Compound & Case & Functional & Remark & Bader charge of N (ground state) [e] & Bader charge of N (with the core hole, counting its charge) [e] \\
\hline
AlN(10$\bar{1}$0) with one NH$_{2}$ on each surface Al atom and one H on each surface N atom & surface N atom (bonded to 2 H and Al, and to Al of the adsorbate; donating 2 H bonds to N; level with the adsorbate-free surface's top heavy atom; one of 2 alike) beside the adsorbed product of the step N-AlMe(OiPr)* + N2H4 → N-Al(OiPr)(NHNH2)* + CH4 (earlier: AlMe2(OiPr) monomer binds at N-H and loses Me as CH4), θ = 1.08 nm⁻² & r2SCAN on r2SCAN+rVV10 geometries & the product may have lower forms & -1.69 & -1.49 \\